DFT results

The zirconium–fluorine complex (ZrY–FO) in C-type Y2O3 (charge +1, spin 1/2, on the Y site with 6 O at a mean 2.28 Å, about C1 symmetry, nucleus: O with 4 Y at 2.24 to 2.32 Å, 3.9 Å from the atom with the most spin) was studied in DD-PBE0 on HSE06 geometries, where its isotropic ¹⁷O hyperfine coupling a equals -8.54 MHz, its axial ¹⁷O hyperfine coupling b (A∥ = a + 2b) equals -1.93 MHz, its quadrupole coupling eQVzz/h of ¹⁷O equals -0.66 MHz and its net spin on the atom (in its Voronoi cell) equals 0.032 electrons.